Computed values

A lead atom occupying an antimony lattice site in tetragonal Ti3Sb (I4/mmm) (on 1 of 9 sublattice sites) was studied in GGA-PBEsol, where its energy of substitution equals 1.1 eV.
Within r²SCAN, a copper atom occupying a palladium lattice site in rhombohedral AgPdMgSr (R3m) (on 1 of 8 sublattice sites) is found to have an energy of substitution of 1.2 eV.
Within MACE-MPA-0 (machine-learned potential), a tin atom occupying an arsenic lattice site (9-fold site) in hexagonal Rh6CaAs4 (P-6m2) (on 1 of 12 sublattice sites) is found to have an energy of substitution of 0.4 eV.
Within HSE06+D3(BJ), a bismuth atom occupying a selenium lattice site (site 1 of 4) in 6R-TaSe2 (on 1 of 16 sublattice sites) is found to have an energy of substitution of 1.6 eV.
Within GGA-PBEsol, a lead atom occupying an indium lattice site (site 1 of 2) in rhombohedral Al5In2As7 (R3m) (on 1 of 6 sublattice sites) (remark: doubtful: it relaxed to a cell whose proportions differ from the given one's by over 8%) is found to have an energy of substitution of 1.4 eV.
Within GGA-PBEsol, an indium atom occupying an aluminum lattice site (next to 2 As and 2 P) in orthorhombic Al2Ga2PAs3 (Amm2) (on 1 of 8 sublattice sites) is found to have an energy of substitution of 0.6 eV.
Within HSE, a titanium atom occupying a zirconium lattice site (next to 8 In, 1 Mg and 3 Zr) in triclinic In6Zr5Mg (P-1) (on 1 of 10 sublattice sites) is found to have an energy of substitution of 0.5 eV.
An indium atom occupying a tungsten lattice site (6-fold site) in a sheet of WSTe (on 1 of 12 sublattice sites) was studied in GGA-PBEsol, where its energy of substitution equals 3.4 eV.
A chlorine atom occupying an iodine lattice site (4-fold site) in monoclinic EuI2 (on 1 of 16 sublattice sites) was studied in PET-OMat-S (machine-learned potential), where its energy of substitution equals -1.0 eV.
Within HSE, a titanium atom occupying a scandium lattice site (site 2 of 2) in tetragonal GaSc4N5 (I4/mmm) (on 1 of 20 sublattice sites) (remark: doubtful: it includes the strain energy of another functional's geometry) is found to have an energy of substitution of 0.6 eV.
Within LDA, a bismuth atom occupying a germanium lattice site in wurtz-stannite CdAg2GeS4 (on 1 of 4 sublattice sites) (remark: doubtful: it includes the strain energy of another functional's geometry) is found to have an energy of substitution of 1.6 eV.
A titanium atom occupying a lutetium lattice site in monoclinic LuO2 (C2/m) (on 1 of 8 sublattice sites) was studied in r2SCAN+rVV10, where its energy of substitution equals 2.4 eV.
Ag substituting for Li in LiIrSn4 (Fmmm) (1 in 4) was studied in LDA (remark: doubtful: it includes the strain energy of another functional's geometry), where its energy of substitution equals 1.3 eV.
Within vdW-DF, a lead atom occupying a silicon lattice site in trigonal TiSi2 (P3212) (on 1 of 18 sublattice sites) (remark: doubtful: it includes the strain energy of another functional's geometry) is found to have an energy of substitution of 2.4 eV.
A scandium atom occupying a hafnium lattice site in orthorhombic HfO2 (Pca21) (on 1 of 8 sublattice sites) was studied in HSE (remark: doubtful: it includes the strain energy of another functional's geometry), where its energy of substitution equals 3.2 eV.
An aluminum atom occupying a tin lattice site in tetragonal SnZnTi2 (P4/mmm) (on 1 of 8 sublattice sites) was studied in SOGGA11, where its energy of substitution equals 0.2 eV.
Cd substituting for Pd in Be12Pd (I4/mmm) (1 in 4) was studied in HSE, where its energy of substitution equals 3.7 eV.
A carbon atom occupying a nitrogen lattice site (site 4 of 5) in monoclinic Ga3In3N5As (Cm) (on 1 of 15 sublattice sites) was studied in r²SCAN (remark: doubtful), where its energy of substitution equals 1.1 eV.
An antimony atom occupying a selenium lattice site (site 2 of 3) in monoclinic Ge4SSe3 (Pc) (on 1 of 12 sublattice sites) was studied in rVV10, where its energy of substitution equals 1.6 eV.
A cesium atom occupying a barium lattice site in cubic perovskite NbBaO3 (on 1 of 8 sublattice sites) was studied in r²SCAN (remark: doubtful), where its energy of substitution equals 2.0 eV.
Sb substituting for Sn (4-fold site) in Pt2AgSn4 (R-3m) (1 in 16) was studied in r²SCAN, where its energy of substitution equals 0.3 eV.
A scandium atom occupying a titanium lattice site in orthorhombic IrTiSi (Pnma) (on 1 of 8 sublattice sites) was studied in HSE (remark: doubtful: the cells may differ in a second way, such as a distortion that only some of them made, so their differences needn't come from the stated change), where its energy of substitution equals -0.6 eV.
Within GGA-PBEsol, N substituting for C (site 1 of 3) in Zr6C5 (C2/m) (1 in 15) is found to have an energy of substitution of -2.2 eV.
Within BEEF-vdW, a bismuth atom occupying a molybdenum lattice site (site 3 of 3) in monoclinic Mo3TaSe8 (Pm) (on 1 of 6 sublattice sites) (remark: doubtful: it includes the strain energy of another functional's geometry) is found to have an energy of substitution of 3.6 eV.